Al(CH<sub>3</sub>CH(CH<sub>2</sub>)CH<sub>3</sub>)I* → AlI* + CH<sub>3</sub>CH(CH<sub>2</sub>)CH<sub>3</sub>* on the Al-terminated Al<sub>3</sub>Ta(110) surface
functional: RPBE//rev-vdW-DF2
forward activation barrier from the adsorbed reactant: 0.75 eV

intermediate in the aqueous cleavage of the Ga-N bond of [Ga(OH)3-NH2]⁻ (a cluster model of GaN in an alkali) by HF2⁻, 3 further explicit waters, etchant at 1 mol/L, a path on which the metal first binds the new group; at this point: with the bond whole and a new group other than water on the metal
functional: B3LYP-D4/C-PCM
remark: continuum solvation is poor at so high a charge
Ga–N_LG distance (LG: leaving group): 2.120 Å
gallium–fluorine distance in the new bond: 1.974 Å
angle between the newly bound group and the leaving group at the reaction center: 175 degrees

zinc-blende ZnSe (F-43m), Au on Zn's site, in the growth that favours it most, with chemical potentials relative to the elements of 0 eV for Au and -1.44 eV for Zn
functional: r²SCAN with HSE06 band edges
remark: the defect may not keep this charge in a larger cell; not checked against measurements
formation energy at the VBM for charge state +2: 1.60 eV

OZn, point defect V<sub>Zn</sub>, net spin 3 μB at charge +1 and 2 μB at charge 0
functional: r2SCAN
remark: one charge would lose its carrier to a band; depends on the cell's size; such energies were too low in their lab check
vertical transition energy for radiative electron capture, initial charge state +1: 1.21 eV

the gas-phase ion-pair formation e⁻ + CHClBrI → CHClBr⁺ + I⁻ + e⁻
functional: r²SCAN-D4//ωB97X-D3(BJ)
remark: not checked against measurements
minimum energy thermochemically required for the reaction at 0 K: 6.93 eV

bare Rh(111), N atom (bonded to H and 2 C, and to Rh of the surface) of intact adsorbed HNMe2, coverage 1.01 per nm²
functional: RPBE ΔSCF on r²SCAN+rVV10 geometries
remark: its lab check passed, but had no case like this
N 1s core-level binding energy relative to E<sub>F</sub> (calibrated against one experimental peak): 399.93 eV

isolated Fe⁰–Pd⁰ atom pair, lowest electronic state found, spin-unrestricted
functional: scalar-relativistic r²SCAN
2M_S at R = 0.3 Å: 2
2M_S at R = 0.35 Å: 2
2M_S at R = 0.4 Å: 2
2M_S at R = 0.45 Å: 2
2M_S at R = 0.5 Å: 2
2M_S at R = 0.6 Å: 2

H-capped silicon (100)-(2×1) surface, one H on each atom of the dimers, reaction [C4H9O3P]H* + HfCl4 → [C4H9O3P]HfCl3* + HCl at a full inhibitor layer of butylphosphonic acid (bound by BuPO3H2 + H* → PC4H10O3* + H2; 5.1 per nm²), 1.18 nm² cell
functional: HSE06-D3(BJ)//r²SCAN+rVV10
remark: not checked against measurements; from a constrained structure, not a true saddle; the products lie above the transition state
ΔE‡ relative to the separated reactants: 1.46 eV

gas-phase reaction ScMe3 + NH3 → ScMe2(NH2) + CH4
functional: ωB97M-V//PBE0-D3(BJ)
remark: not checked against measurements
heat of reaction at 298 K (ΔH, negative if exothermic): -126.7 kJ/mol
Δ<sub>r</sub>G (298 K, 1 bar): -118 kJ/mol
Δ<sub>r</sub>G (500 K, 1 bar): -113 kJ/mol
Δ<sub>r</sub>G (700 K, 1 bar): -108 kJ/mol

clean (111) facet of Cu, bis(cyclopentadienyl)cobalt adsorbed on a full inhibitor layer of acetic acid (bound by AcOH → C2H3O2* + ½ H2; 6.7 per nm²), 1.48 nm² cell
functional: transition-state theory on r²SCAN+rVV10
remark: not checked against measurements; with estimated vibrations
log10 of the molecular desorption rate constant in s⁻¹ at 150 °C: 12.5

amorphous hydrogenated silicon carbonitride (a-SiCN:H) containing 39 at.% hydrogen (Si<sub>36</sub>N<sub>22</sub>C<sub>28</sub>H<sub>54</sub> model), reaction Si-C + HF → Si-F + H-C of one molecule with one Si-C bond, at one 1.89 Å bond picked for a low product, with the attacked Si bonded to 1 H, 1 N and 2 C, and the leaving C to 1 H and 3 Si at angles of 90°, 110° and 146° to the bond
functional: rev-vdW-DF2 on r²SCAN+rVV10 geometries
remark: the same calculation in r2SCAN+rVV10 missed its lab check on reaction energies; the glass is a bond-switching model
net reaction energy E<sub>rxn</sub> (reference: molecule in vacuum and empty glass matrix, negative values favorable): -2.42 eV

interstitial H in amorphous In-Ga-Zn oxide (In:Ga:Zn = 1:3:6), 154-atom sample no. 8
functional: r2SCAN
remark: a learned potential made the glass; the activation energy is too high, to judge by measurements
migration energy for long-range transport measured from the global-minimum site, charge state +1: 1.26 eV